B2CaH10N2 (space group C2)
functional: r²SCAN+rVV10 and r²SCAN
elastic stiffness C44: 3.9 GPa
elastic stiffness C55: 4.1 GPa
elastic stiffness C66: 18.6 GPa
elastic stiffness C15: -0.1 GPa
elastic stiffness C25: 0.0 GPa
elastic stiffness C35: -2.0 GPa

SrAl2O4 (space group P21)
functional: DFT (r2SCAN)
elastic stiffness C11: 168 GPa
elastic stiffness C12: 73.3 GPa
elastic stiffness C13: 56.5 GPa
elastic stiffness C22: 146 GPa
elastic stiffness C23: 41.5 GPa
elastic stiffness C33: 135 GPa

Cd2MgO3 (space group Cmc21)
functional: DFT (r2SCAN)
elastic stiffness C11: 158 GPa
elastic stiffness C12: 107 GPa
elastic stiffness C13: 94.3 GPa
elastic stiffness C22: 157 GPa
elastic stiffness C23: 95.1 GPa
elastic stiffness C33: 117 GPa

Mg2VN3 (space group Cmc21)
functional: DFT (r2SCAN)
elastic stiffness C11: 249 GPa
elastic stiffness C12: 102 GPa
elastic stiffness C13: 106 GPa
elastic stiffness C22: 246 GPa
elastic stiffness C23: 120 GPa
elastic stiffness C33: 137 GPa

F3O4PSn3 (space group R3)
functional: DFT (r2SCAN)
elastic stiffness C11: 32.2 GPa
elastic stiffness C12: 6.4 GPa
elastic stiffness C13: 7.2 GPa
elastic stiffness C33: 61.8 GPa
elastic stiffness C44: 15.0 GPa
elastic stiffness C14: 5.1 GPa

Cd5(BO3)3Cl (space group Cm)
functional: DFT (r2SCAN)
elastic stiffness C11: 180 GPa
elastic stiffness C12: 77.4 GPa
elastic stiffness C13: 103 GPa
elastic stiffness C22: 139 GPa
elastic stiffness C23: 89.7 GPa
elastic stiffness C33: 150 GPa

HgMg4S5 (space group R3m)
functional: DFT (r2SCAN)
elastic stiffness C11: 91.5 GPa
elastic stiffness C12: 46.5 GPa
elastic stiffness C13: 40.2 GPa
elastic stiffness C33: 98.7 GPa
elastic stiffness C44: 16.7 GPa
elastic stiffness C14: -8.7 GPa

BaCaMgAs2 (space group Cmc21)
functional: r²SCAN+rVV10 and r²SCAN
elastic stiffness C11: 100 GPa
elastic stiffness C12: 37.7 GPa
elastic stiffness C13: 23.3 GPa
elastic stiffness C22: 86.9 GPa
elastic stiffness C23: 25.0 GPa
elastic stiffness C33: 62.6 GPa

As3InO9 (space group Cc)
functional: DFT (r2SCAN)
elastic stiffness C44: 28.5 GPa
elastic stiffness C55: 23.4 GPa
elastic stiffness C66: 36.3 GPa
elastic stiffness C15: -10.2 GPa
elastic stiffness C25: -2.2 GPa
elastic stiffness C35: -3.6 GPa

CuGaSeTe (space group Cc)
functional: r²SCAN+rVV10 and r²SCAN
elastic stiffness C11: 111 GPa
elastic stiffness C12: 30.4 GPa
elastic stiffness C13: 52.5 GPa
elastic stiffness C22: 111 GPa
elastic stiffness C23: 52.5 GPa
elastic stiffness C33: 89.8 GPa

Ca3Gd4O9 (space group R3)
functional: r²SCAN and HSE06
elastic stiffness C11: 189 GPa
elastic stiffness C12: 101 GPa
elastic stiffness C13: 63.5 GPa
elastic stiffness C33: 228 GPa
elastic stiffness C44: 31.1 GPa
elastic stiffness C14: 7.6 GPa

Dy3GaO6 (space group Cmc21)
functional: DFT (r2SCAN)
elastic stiffness C11: 275 GPa
elastic stiffness C12: 86.4 GPa
elastic stiffness C13: 98.2 GPa
elastic stiffness C22: 261 GPa
elastic stiffness C23: 96.5 GPa
elastic stiffness C33: 321 GPa

AlCu2GaSe4 (space group I-4)
functional: DFT (r2SCAN)
elastic stiffness C11: 97.2 GPa
elastic stiffness C12: 56.5 GPa
elastic stiffness C13: 58.5 GPa
elastic stiffness C33: 98.3 GPa
elastic stiffness C44: 43.5 GPa
elastic stiffness C66: 43.3 GPa

In2SeTe2 (space group Cc)
functional: r²SCAN+rVV10 and r²SCAN
elastic stiffness C44: 7.1 GPa
elastic stiffness C55: 11.2 GPa
elastic stiffness C66: 16.6 GPa
elastic stiffness C15: 4.2 GPa
elastic stiffness C25: -5.0 GPa
elastic stiffness C35: -1.8 GPa

CuGaMnS3 (space group Cm)
functional: r²SCAN and HSE06
elastic stiffness C44: 35.6 GPa
elastic stiffness C55: 30.4 GPa
elastic stiffness C66: 19.4 GPa
elastic stiffness C15: -3.6 GPa
elastic stiffness C25: -8.7 GPa
elastic stiffness C35: 12.1 GPa

Na2S4O6·2H2O (space group C2)
functional: DFT (r2SCAN)
elastic stiffness C44: 9.0 GPa
elastic stiffness C55: 13.6 GPa
elastic stiffness C66: 7.6 GPa
elastic stiffness C15: -11.9 GPa
elastic stiffness C25: -1.2 GPa
elastic stiffness C35: -7.4 GPa

Bi2MoO6 (space group Pca21)
functional: DFT (r2SCAN)
elastic stiffness C11: 116 GPa
elastic stiffness C12: 40.7 GPa
elastic stiffness C13: -4.9 GPa
elastic stiffness C22: 96.3 GPa
elastic stiffness C23: 17.5 GPa
elastic stiffness C33: 101 GPa

CaBi2ZrO6 (space group R3)
functional: DFT (r2SCAN)
elastic stiffness C15: -11.2 GPa

MgO3Zn2 (space group Cc)
functional: DFT (r2SCAN)
elastic stiffness C46: -24.6 GPa

AuBrF6 (space group P21)
functional: r²SCAN+rVV10 and r²SCAN
elastic stiffness C46: 3.1 GPa

Ag2BInS4 (space group I-4)
functional: DFT (r2SCAN)
elastic stiffness C11: 96.5 GPa
elastic stiffness C12: 63.2 GPa
elastic stiffness C13: 65.0 GPa
elastic stiffness C33: 89.8 GPa
elastic stiffness C44: 16.0 GPa
elastic stiffness C66: 27.7 GPa

Cu2ZnSiSe2S2 (space group Fmm2)
functional: DFT (r2SCAN)
elastic stiffness C11: 128 GPa
elastic stiffness C12: 39.8 GPa
elastic stiffness C13: 64.4 GPa
elastic stiffness C22: 143 GPa
elastic stiffness C23: 63.5 GPa
elastic stiffness C33: 108 GPa

AsBa4OSb (space group I4mm)
functional: r²SCAN+rVV10 and r²SCAN
elastic stiffness C11: 68.7 GPa
elastic stiffness C12: 27.3 GPa
elastic stiffness C13: 23.7 GPa
elastic stiffness C33: 65.7 GPa
elastic stiffness C44: 17.9 GPa
elastic stiffness C66: 24.9 GPa

ScSbO3 (space group R3m)
functional: DFT (r2SCAN)
elastic stiffness C11: 187 GPa
elastic stiffness C12: 96.6 GPa
elastic stiffness C13: 44.0 GPa
elastic stiffness C33: 105 GPa
elastic stiffness C44: 24.9 GPa
elastic stiffness C14: -5.9 GPa

Ag2CdSe2SiTe2 (space group C2)
functional: r²SCAN+rVV10 and r²SCAN
elastic stiffness C46: -0.8 GPa

P-Cu2S4W
functional: r²SCAN+rVV10 and r²SCAN
elastic stiffness C11: 119 GPa
elastic stiffness C12: 13.5 GPa
elastic stiffness C13: 8.4 GPa
elastic stiffness C33: 27.4 GPa
elastic stiffness C44: 9.4 GPa
elastic stiffness C66: 20.4 GPa

Na2O7Si2Zn2 (space group Ama2)
functional: DFT (r2SCAN)
elastic stiffness C44: 37.0 GPa
elastic stiffness C55: 38.3 GPa
elastic stiffness C66: 32.3 GPa

B4S7Sn (space group Pmn21)
functional: DFT (r2SCAN)
elastic stiffness C11: 116 GPa
elastic stiffness C12: 30.6 GPa
elastic stiffness C13: 18.8 GPa
elastic stiffness C22: 152 GPa
elastic stiffness C23: 9.3 GPa
elastic stiffness C33: 149 GPa

Cu2MgSiTe4 (space group I-42m)
functional: r²SCAN+rVV10 and r²SCAN
elastic stiffness C11: 75.2 GPa
elastic stiffness C12: 47.1 GPa
elastic stiffness C13: 45.2 GPa
elastic stiffness C33: 71.2 GPa
elastic stiffness C44: 30.5 GPa
elastic stiffness C66: 31.4 GPa

CrF6GaIn (space group C2)
functional: r²SCAN+U and HSE06
elastic stiffness C44: 10.7 GPa
elastic stiffness C55: 9.8 GPa
elastic stiffness C66: 12.3 GPa
elastic stiffness C15: 2.7 GPa
elastic stiffness C25: -4.9 GPa
elastic stiffness C35: -1.3 GPa

CdInAsS (space group R3m)
functional: r²SCAN+rVV10 and r²SCAN
elastic stiffness C11: 98.8 GPa
elastic stiffness C12: 45.2 GPa
elastic stiffness C13: 39.1 GPa
elastic stiffness C33: 103 GPa
elastic stiffness C44: 18.9 GPa
elastic stiffness C14: -8.7 GPa

CrO4Tb (space group I4122)
functional: r²SCAN+U and HSE06
elastic stiffness C11: 240 GPa
elastic stiffness C12: 60.6 GPa
elastic stiffness C13: 92.1 GPa
elastic stiffness C33: 327 GPa
elastic stiffness C44: 50.1 GPa
elastic stiffness C66: 15.8 GPa